Simulation summary

| Crystal | Space group | Case | Method | Remark | Substitution energy E_sub [eV] |
|---|---|---|---|---|---|
| rock-salt HfC | Fm-3m | S substituting for C, 1 in 27 | PET-OMAD-S (machine-learned potential) | - | -1.26 |
| GaAl4As3Sb2 | Cm, monoclinic | Pb-on-Al substitution (next to 3 As and 1 Sb), 1 out of 12 | PBEsol | - | 1.53 |
| NbWSe4 | P-6m2, hexagonal | Fe-on-W substitution, 1 out of 4 | rVV10 | - | 1.64 |
| Sn2Ge3 | Cm | Al substituting for Ge (site 6 of 6), 1 in 18 | LDA | doubtful: it includes the strain energy of another functional's geometry | 0.23 |
| NbMo3S8 | Pmm2, orthorhombic | P-on-S substitution (site 1 of 4), 1 out of 16 | LDA | doubtful: it includes the strain energy of another functional's geometry | 2.13 |
| InScGaAlO6 | R3, rhombohedral | Pb-on-In substitution, 1 out of 4 | PBEsol | - | 2.44 |
| Hf2ZrS6 | - | Sb-on-S substitution (next to 3 Hf) in a sheet, 1 out of 18 | PBEsol | doubtful | 3.15 |
| HfTiSi2 | R-3m, rhombohedral | Nb-on-Ti substitution, 1 out of 8 | PBEsol | - | 0.43 |
| InGaPAs | P3m1 | Zn substituting for Ga (next to 4 As), 1 in 9 | MACE-MPA-0 (machine-learned potential) | - | 0.32 |
| SbPO4 | P21/m | Ge substituting for P, 1 in 4 | vdW-DF2 | doubtful: it includes the strain energy of another functional's geometry | 3.93 |
| ZrTiS3Se | P3m1 | P substituting for S (site 2 of 3), 1 in 12 | r2SCAN+D3(BJ) | - | 2.63 |
| Sc2InN3 | I4/mmm, tetragonal | C-on-N substitution (next to 4 In and 2 Sc), 1 out of 15 | PBE | doubtful | 3.17 |
| Al2AsSb | P-4m2, tetragonal | Sn-on-Sb substitution, 1 out of 8 | PET-OMat-S (machine-learned potential) | - | 1.13 |
| molybdenite (molybdenum disulfide) | P63/mmc, hexagonal | Bi-on-Mo substitution, 1 out of 8 | LDA | doubtful: it includes the strain energy of another functional's geometry | 6.64 |
| InAlBAs3 | P3m1, trigonal | Cd-on-In substitution, 1 out of 4 | MACE-MPA-0 (machine-learned potential) | - | 0.16 |
| alpha-cristobalite silica | - | Ga-on-Si substitution, 1 out of 8 | PET-OMat-S (machine-learned potential) | - | 5.66 |